Calculated properties

We ran the study of a defect in DD-RSH-CAM (with r2SCAN's lattice and size correction) on an oxygen monovacancy in TaNaO₃ [R3̄] and found that its anion vacancy donor level below the conduction band minimum (DD-RSH-CAM) is 2.94 eV, its E_A − E_VBM of the defect (DD-RSH-CAM) is 6.74 eV and its depth of the deepest CTL from the closest band edge (DD-RSH-CAM functional) is 2.94 eV.

We ran r2SCAN+rVV10 on PrRbSe₄ [P4/nbm] and found that its elastic shear modulus is 21 GPa and its Young's modulus of elasticity is 54 GPa.

We ran r²SCAN on Zn₃Pt₄Ge₄ [R3̄m] and found that its formation energy from the elements is -0.42 eV atom⁻¹.

When Al₂₅Ti₃(022̄7) [R3̄m] is calculated with r²SCAN, the WF is 4.20 eV.

When CoFe₆Mn [P4/mmm] is calculated with r²SCAN, the largest atomic magnetic moment is 3.09 μB, the μ_0M_s is 0.00 T, the Fermi-level spin polarization magnitude is 0.00 % and the min(E_non-FM) − E_FM is -22 meV per magnetic atom.

When TiHfNiO₅ [Pnma] is calculated with r2SCAN+U, the largest atomic magnetic moment is 1.67 μB, the μ_0M_s is 0.00 T and the min(E_non-FM) − E_FM is -2 meV per magnetic atom.

When InNi₂Y₂ [Cmmm] is calculated with GGA-PBEsol, the D_calc is 6.91 g cm⁻³, the decomposition energy (negative if stable) is -29 meV/atom and the DOS at the Fermi level is 0.56 per eV per atom.

When Th₂NaS₃ [C2/m] is calculated with r²SCAN, the average volume per atom is 23.2 Å³ per atom.

We ran r2SCAN+rVV10 on SnGaIn₂HgP₅ [C222₁] and found that its theoretical energy gap is 0.82 eV.

When LuCuO2 [R-3m] is calculated with HSE, the average volume per atom is 14.7 Å³ per atom.

We ran GGA-PBEsol on AuCu₅CsP₂ [P4/mmm] (compare: mixture) and found that its PBEsol equilibrium volume is 18.18 Å³ per atom and its formation energy calculated with the PBEsol functional is -0.178 eV atom⁻¹.

When the (010) surface of LaY2IrN [Cmcm] is calculated with r²SCAN, the surface formation energy is 1.06 J m-2.

We ran HSE on LiRbO₂ [P2₁/c] and found that its theoretical minimum direct energy gap is 4.52 eV and its theoretical SOC-corrected band gap is 4.33 eV.

We ran r²SCAN on VSiO(PO4)2 [P-1] and found that its bulk modulus is 28 GPa.

When AlLa₃O₆ [Cmc2₁] is calculated with HSE, the theoretical minimum direct energy gap is 5.85 eV and the theoretical SOC-corrected band gap is 5.79 eV.

We ran r2SCAN+rVV10 on Si₂S₃ [P3̄1m] and found that its bulk modulus is 24 GPa.

We ran r²SCAN on Ta₁₂La₂O₃₃ [Cmmm] and found that its theoretical energy gap is 2.69 eV.

We ran r2SCAN+rVV10 on Ba₂PO₄I(100) [Pbca] and found that its E_vac − E_VBM (semilocal DFT) is 7.44 eV and its semi-local DFT electron affinity (EA) is 2.52 eV.

When InBiS₃(0001) [P321] is calculated with r2SCAN+rVV10, the surface formation energy is 0.11 J m-2.

We ran r²SCAN on Ga₄Sr(001) [I4/mmm] and found that its WF is 2.99 eV.

We ran r²SCAN on the (111) surface of Ba3GaN3 [Cmcm] and found that its surface formation energy is 0.49 J m-2.

We ran r²SCAN on Zr₃Sb [I4̄] and found that its bulk modulus is 110 GPa.

When NbHgO₃ [Pm3̄m] is calculated with r²SCAN, the average volume per atom is 12.9 Å³ per atom.

We ran r²SCAN on AlGa₂Ni₂Li₂ [R3̄m] and found that its formation energy from the elements is -0.45 eV atom⁻¹.